Calculated properties

Crystal & Symmetry & Method & Remark & Heat of formation [eV/atom] \\
\hline
Fe2SnPb3 & Fmm2 & SevenNet-l3i5 (machine-learned potential) & - & 0.27 \\
Sr2Ca2FePtO8 & Amm2 & DFT (r2SCAN) & - & -2.32 \\
HfS3Se3TiZr & R3 & r2SCAN+D3(BJ) & - & -1.62 \\
HfScTi6 & Amm2 & DFT (PBEsol) & - & 0.04 \\
HgPb2SnTe4 & P2/m & DFT (PBEsol) & - & -0.25 \\
S8SnTaTi2 & P2/m & r2SCAN+D3(BJ) & - & -1.20 \\
In2Ni6SbSn & P-6m2 & PET-OMat-S (machine-learned potential) & - & -0.12 \\
ZrV3Mo2Ge4 & Amm2 & DFT (r2SCAN) & - & -0.27 \\
Ge2Nb2Ti & P4/mbm & DFT (r2SCAN) & - & -0.62 \\
AsNb2P & Imm2 & DFT (r2SCAN) & - & -0.94 \\
HfO8Sr4Ti & Cmmm & DFT (r2SCAN) & - & -3.45 \\
Pd8BiP3 & Cm & DFT (PBEsol) & - & -0.44 \\
Ag3Hf & P4/nmm & SG4 & doubtful: it includes the strain energy of another functional's geometry & -0.03 \\
Mn3NaO6 & C2/m & DFT (PBEsol) & - & -1.81 \\
spinel magnesium scandium selenide & Fd-3m & DFT (r2SCAN) & - & -1.84 \\
AuNi2Sn4 & R-3m & hybrid DFT (HSE06) & doubtful: it includes the strain energy of another functional's geometry & -0.23 \\
PdPt7Zn3 & Cm & DFT (r2SCAN) & - & -0.33 \\
Al2In4N4PSb & Cm & DFT (PBEsol) & - & -0.18 \\
Al2Co2IrPtTi2 & P-4m2 & SevenNet-0 (machine-learned potential) & - & -0.85 \\
Cd5S3Te2 & R3m & optPBE-vdW & doubtful: it includes the strain energy of another functional's geometry & -0.57 \\
Cd6Mg4S3SeTe6 & C2 & hybrid DFT (HSE06) & - & -0.81 \\
Ti3Mo2 & R-3m & DFT (r2SCAN) & - & -0.11 \\
NbPt3 & I4/mmm & AM05 & - & -0.68 \\
AcOH & R-3m & MACE-MPA-0 (machine-learned potential) & - & -2.22 \\
Ir2PdSn4 & R-3m & hybrid DFT (HSE06) & doubtful: it includes the strain energy of another functional's geometry & -0.41 \\
BiSb3Sn2Te8 & R3m & DFT (LDA) & doubtful: it includes the strain energy of another functional's geometry & -0.17 \\
As3Pd4Sr2 & I-4m2 & r2SCAN+D3(BJ)-ATM & - & -0.90 \\
BaAgCuSe2 & Cmme & DFT (PBEsol) & - & -0.84 \\
BaMnP & P4/nmm & DFT (PBEsol) & - & -0.78 \\
silver lanthanum tungstate & I-4 & DFT (PBEsol) & - & -2.27 \\
Te6Zr5 & P-3m1 & r2SCAN+SOC & doubtful: it includes the strain energy of another functional's geometry & -1.03 \\
Cu2GeHgS2Te2 & Fmm2 & SG4 & doubtful: it includes the strain energy of another functional's geometry & -0.13 \\